Calculated properties

Task: estimate the HSE06 on r2SCAN geometries result for an O atom (bonded to 4 In; 3.05 Å from the defect) at interstitial H (charge +1; as a hydroxyl; nearest metals Zn at 2.4 Å, In at 2.6 Å, In at 2.8 Å, In at 2.9 Å and In at 3.0 Å) in amorphous indium-zinc oxide (2:1 In:Zn) (remark: such values missed their lab check; a learned potential made the glass; the structure isn't a minimum in HSE06).
Answer: electric quadrupole coupling constant C_Q of the O-17 nucleus 3.53 MHz

Task: estimate the LAK on r2SCAN geometries result for an O atom (bonded to 1 In and 2 Zn; 3.14 Å from the defect) at interstitial H (charge -1; as H on metal; nearest metals Zn at 1.6 Å, In at 2.1 Å, In at 2.6 Å, In at 3.0 Å and In at 3.4 Å) in amorphous mixed oxide of indium, gallium and zinc in the atomic proportions 2:1:2 (remark: such values missed their lab check; a learned potential made the glass; usually not the lowest form at this charge).
Answer: electric quadrupole coupling constant C_Q of the O-17 nucleus 4.67 MHz

Q: What does LAK on r2SCAN geometries give for an O atom (bonded to 3 In and 1 Ga; 3.31 Å from the defect) at an O vacancy with one H 2.1 Å away (charge -1; as H on metal; the missing O was bonded to 2 Ga and 1 Zn; the metals nearest to the vacant site are Ga at 1.6 Å, Zn at 1.9 Å, Ga at 1.9 Å, Ga at 2.7 Å and Zn at 3.4 Å) in amorphous mixed oxide of indium, gallium and zinc in the atomic proportions 2:1:1 (remark: such values missed their lab check; a learned potential made the glass; it may ionize in a larger cell; metals trap two of the electrons, and in HSE06 such forms are almost never as stable as charge +1)?
A: The electric quadrupole coupling constant C_Q of the O-17 nucleus is -1.17 MHz.

Task: estimate the HSE06 on r2SCAN geometries result for an O atom (neighbours Ga at 1.87 Å (which has 4 O), Ga at 1.90 Å (4 O), Ga at 2.03 Å (4 O); 2.38 Å from the defect) at an O vacancy (charge 0; the missing O was bonded to 1 In and 2 Ga; nearest metals Ga at 1.4 Å, In at 1.7 Å, Ga at 2.6 Å, Ga at 3.5 Å and Ga at 3.5 Å) in amorphous In-Ga oxide (In:Ga = 1:5) (remark: such values missed their lab check; a learned potential made the glass; includes a lasting rearrangement of the glass).
Answer: electric quadrupole coupling constant C_Q of the O-17 nucleus 5.39 MHz and electric-field-gradient (EFG) asymmetry η 0.52

Task: estimate the HSE06 on r2SCAN geometries result for an O atom (bonded to 3 Ga; 3.53 Å from the defect) at an O vacancy (charge 0; the missing O was bonded to 2 Ga and 1 Zn; nearest metals Zn at 1.6 Å, Ga at 1.7 Å, Ga at 1.7 Å, Ga at 3.2 Å and Ga at 3.7 Å) in amorphous Ga-Zn oxide (Ga:Zn = 5:1) (remark: such values missed their lab check; a learned potential made the glass).
Answer: electric quadrupole coupling constant C_Q of the O-17 nucleus 5.17 MHz

Q: What does r²SCAN give for an O atom (bonded to 3 Ga and 1 Zn; 3.37 Å from the defect) at an O vacancy holding one H (charge +1; as H on metal; the missing O was bonded to 2 Ga and 2 Zn; nearest metals Ga at 1.8 Å, Ga at 2.1 Å, Zn at 2.4 Å, Zn at 2.4 Å and Zn at 3.5 Å) in amorphous gallium-zinc oxide (1:1 Ga:Zn) (remark: such values missed their lab check; a learned potential made the glass)?
A: The electric quadrupole coupling constant C_Q of the O-17 nucleus is 3.04 MHz and the electric-field-gradient (EFG) asymmetry η is 0.71.

Q: What does HSE06 on r2SCAN geometries give for an O atom (bonded to 2 In and 2 Ga; 2.64 Å from the defect) at an O vacancy holding one H (charge +1; as H on metal; the missing O was bonded to 3 Ga; nearest metals Ga at 1.9 Å, Ga at 2.3 Å, Ga at 2.7 Å, Ga at 2.9 Å and Ga at 2.9 Å) in amorphous In-Ga oxide (In:Ga = 1:2) (remark: such values missed their lab check; a learned potential made the glass)?
A: The electric quadrupole coupling constant C_Q of the O-17 nucleus is -1.64 MHz.

Task: estimate the r²SCAN result for an O atom (bonded to 2 In and 1 Zn; 1.58 Å from the defect) at interstitial H (charge -1; as a hydroxyl; nearest metals In at 2.5 Å, In at 2.5 Å, In at 2.7 Å, Zn at 2.8 Å and In at 2.9 Å) in amorphous indium-zinc oxide (1:1 In:Zn) (remark: such values missed their lab check; a learned potential made the glass; it may ionize in a larger cell; metals trap two of the electrons, and in HSE06 such forms are almost never as stable as charge +1).
Answer: electric quadrupole coupling constant C_Q of the O-17 nucleus 3.25 MHz and electric-field-gradient (EFG) asymmetry η 0.46

Q: What does LAK on r2SCAN geometries give for an O atom (bonded to 1 In and 2 Ga; 3.29 Å from the defect) at interstitial H (charge +1; as a hydroxyl; nearest metals Ga at 2.3 Å, Ga at 2.6 Å, In at 2.6 Å, In at 3.0 Å and Ga at 3.0 Å) in amorphous mixed oxide of indium, gallium and zinc in the atomic proportions 2:3:1 (remark: such values missed their lab check; a learned potential made the glass)?
A: The electric quadrupole coupling constant C_Q of the O-17 nucleus is 5.14 MHz.

Task: estimate the LAK on r2SCAN geometries result for an O atom (bonded to 4 Zn; to 1 In and 3 Zn without the defect; 3.14 Å from the defect) at interstitial H (charge -1; as a hydroxyl; nearest metals Ga at 2.5 Å, Zn at 2.7 Å, Ga at 2.8 Å, Zn at 2.9 Å and In at 2.9 Å) in amorphous In-Ga-Zn oxide (In:Ga:Zn = 1:3:6) (remark: such values missed their lab check; a learned potential made the glass; metals trap two of the electrons, and in HSE06 such forms are almost never as stable as charge +1; includes a lasting rearrangement of the glass; the sign means little, as η is near 1).
Answer: electric quadrupole coupling constant C_Q of the O-17 nucleus -1.74 MHz

Q: What does LAK on r2SCAN geometries give for an O atom (bonded to 2 In and 2 Zn; 3.32 Å from the defect) at interstitial H (charge -1; as H on metal; nearest metals Zn at 1.6 Å, Zn at 1.9 Å, In at 2.2 Å, Zn at 3.0 Å and In at 3.4 Å) in amorphous indium-zinc oxide (1:2 In:Zn) (remark: such values missed their lab check; a learned potential made the glass; usually not the lowest form at this charge)?
A: The electric quadrupole coupling constant C_Q of the O-17 nucleus is -1.84 MHz.

Task: estimate the r²SCAN result for an O atom (bonded to 3 In and 1 Zn; 3.82 Å from the defect) at an O vacancy holding one H (charge -1; as H on metal; the missing O was bonded to 1 In and 3 Zn; nearest metals Zn at 1.9 Å, Zn at 2.1 Å, Zn at 2.1 Å, In at 2.2 Å and Zn at 3.1 Å) in amorphous indium-zinc oxide (1:3 In:Zn) (remark: such values missed their lab check; a learned potential made the glass; it may ionize in a larger cell; metals trap two of the electrons, and in HSE06 such forms are almost never as stable as charge +1).
Answer: electric quadrupole coupling constant C_Q of the O-17 nucleus 4.08 MHz and electric-field-gradient (EFG) asymmetry η 0.11

Q: What does r²SCAN give for an O atom (bonded to 4 Zn; 3.93 Å from the defect) at an O vacancy holding one H (charge +1; as H on metal; the missing O was bonded to 1 In and 2 Zn; nearest metals Zn at 1.7 Å, Zn at 1.7 Å, Zn at 2.8 Å, In at 3.0 Å and In at 3.3 Å) in amorphous mixed oxide of indium, gallium and zinc in the atomic proportions 1:1:4 (remark: such values missed their lab check; a learned potential made the glass; includes a lasting rearrangement of the glass; the sign means little, as η is near 1)?
A: The electric quadrupole coupling constant C_Q of the O-17 nucleus is -2.80 MHz and the electric-field-gradient (EFG) asymmetry η is 0.97.

Q: What does LAK on r2SCAN geometries give for an O atom (bonded to 1 Ga and 2 Zn; 3.12 Å from the defect) at an O vacancy (charge 0; the missing O was bonded to 2 In and 2 Zn; nearest metals Zn at 1.6 Å, Zn at 1.8 Å, In at 1.8 Å, In at 2.5 Å and Zn at 3.7 Å) in amorphous mixed oxide of indium, gallium and zinc in the atomic proportions 3:1:1 (remark: such values missed their lab check; a learned potential made the glass)?
A: The electric quadrupole coupling constant C_Q of the O-17 nucleus is 4.87 MHz.

Task: estimate the LAK on r2SCAN geometries result for an O atom (bonded to 3 In and 1 Zn; 3.12 Å from the defect) at interstitial H (charge -1; as a hydroxyl; nearest metals Zn at 2.3 Å, In at 2.6 Å, Ga at 2.8 Å, In at 2.9 Å and Zn at 3.0 Å) in amorphous mixed oxide of indium, gallium and zinc in the atomic proportions 5:1:3 (remark: such values missed their lab check; a learned potential made the glass; it may ionize in a larger cell; metals trap two of the electrons, and in HSE06 such forms are almost never as stable as charge +1).
Answer: electric quadrupole coupling constant C_Q of the O-17 nucleus -1.91 MHz

Task: estimate the HSE06 on r2SCAN geometries result for an O atom (bonded to 3 In and 1 Ga; to 2 In and 1 Ga without the defect; 3.59 Å from the defect) at an O vacancy (charge 0; the missing O was bonded to 2 In, 1 Ga and 1 Zn; nearest metals Zn at 1.7 Å, In at 2.1 Å, In at 2.1 Å, Ga at 2.5 Å and In at 3.3 Å) in amorphous mixed oxide of indium, gallium and zinc in the atomic proportions 1:2:1 (remark: such values missed their lab check; a learned potential made the glass).
Answer: electric quadrupole coupling constant C_Q of the O-17 nucleus -2.90 MHz

Task: estimate the r²SCAN result for an O atom (bonded to 4 In; 3.17 Å from the defect) at an O vacancy (charge 0; the missing O was bonded to 4 In; nearest metals In at 2.0 Å, In at 2.1 Å, In at 2.5 Å, In at 2.7 Å and Ga at 3.4 Å) in amorphous mixed oxide of indium, gallium and zinc in the atomic proportions 4:1:1 (remark: such values missed their lab check; a learned potential made the glass).
Answer: electric quadrupole coupling constant C_Q of the O-17 nucleus 2.87 MHz and electric-field-gradient (EFG) asymmetry η 0.77

Q: What does HSE06 on r2SCAN geometries give for an O atom (bonded to 1 Ga and 3 Zn; 2.65 Å from the defect) at an O vacancy (charge +2; the missing O was bonded to 1 Ga and 3 Zn; nearest metals Ga at 1.8 Å, Zn at 2.2 Å, Zn at 2.3 Å, Zn at 2.3 Å and Zn at 3.1 Å) in amorphous Ga-Zn oxide (Ga:Zn = 1:2) (remark: such values missed their lab check; a learned potential made the glass)?
A: The electric quadrupole coupling constant C_Q of the O-17 nucleus is 2.91 MHz.

Task: estimate the r²SCAN result for an O atom (bonded to 2 In and 1 Ga at 1.97 to 2.17 Å) in amorphous indium-gallium oxide (3:1 In:Ga) (melt-quench model no. 7, without defects) (remark: such values missed their lab check; a learned potential made the glass).
Answer: electric quadrupole coupling constant C_Q of the O-17 nucleus 4.63 MHz and electric-field-gradient (EFG) asymmetry η 0.45

Q: What does HSE06 on r2SCAN geometries give for an O atom (bonded to 3 Ga; 2.63 Å from the defect) at an O vacancy holding one H (charge -1; as H on metal; the missing O was bonded to 2 Ga and 2 Zn; nearest metals Ga at 1.8 Å, Zn at 2.1 Å, Zn at 2.1 Å, Ga at 2.4 Å and Ga at 3.3 Å) in amorphous gallium-zinc oxide (2:1 Ga:Zn) (remark: such values missed their lab check; a learned potential made the glass; metals trap two of the electrons; includes a lasting rearrangement of the glass)?
A: The electric quadrupole coupling constant C_Q of the O-17 nucleus is 6.25 MHz.

Task: estimate the LAK on r2SCAN geometries result for an O atom (bonded to 1 In and 3 Zn; 1.75 Å from the defect) at an O vacancy (charge +2; the missing O was bonded to 2 In and 2 Zn; nearest metals Zn at 1.8 Å, In at 2.6 Å, Zn at 2.6 Å, In at 2.7 Å and In at 3.4 Å) in amorphous mixed oxide of indium, gallium and zinc in the atomic proportions 2:1:3 (remark: such values missed their lab check; a learned potential made the glass; includes a lasting rearrangement of the glass; the sign means little, as η is near 1).
Answer: electric quadrupole coupling constant C_Q of the O-17 nucleus -2.73 MHz

Q: What does HSE06 on r2SCAN geometries give for an O atom (bonded to 1 In and 3 Ga; to 1 In and 2 Ga without the defect; 2.33 Å from the defect) at interstitial H (charge -1; as H on metal; nearest metals Ga at 1.5 Å, Ga at 1.7 Å, Ga at 2.9 Å, In at 3.0 Å and In at 3.3 Å) in amorphous indium-gallium oxide (1:1 In:Ga) (remark: such values missed their lab check; a learned potential made the glass; usually not the lowest form at this charge)?
A: The electric quadrupole coupling constant C_Q of the O-17 nucleus is 5.31 MHz.

Q: What does r²SCAN give for an O atom (bonded to 1 In, 1 Ga and 1 Zn; 2.64 Å from the defect) at interstitial H (charge -1; as a hydroxyl; nearest metals Ga at 2.4 Å, Ga at 2.4 Å, Zn at 2.6 Å, Ga at 3.2 Å and Ga at 3.3 Å) in a-InGaZnO4 (cooling rate 3 K/ps) (remark: such values missed their lab check; a learned potential made the glass; it may ionize in a larger cell; metals trap two of the electrons, and in HSE06 such forms are almost never as stable as charge +1)?
A: The electric quadrupole coupling constant C_Q of the O-17 nucleus is 5.30 MHz and the electric-field-gradient (EFG) asymmetry η is 0.21.

Task: estimate the HSE06 on r2SCAN geometries result for an O atom (bonded to 4 In at 2.07 to 2.28 Å) (the higher in coupling of 2 such) in amorphous In2O3 (melt-quench model no. 6, without defects) (remark: such values missed their lab check; a learned potential made the glass).
Answer: electric quadrupole coupling constant C_Q of the O-17 nucleus 2.25 MHz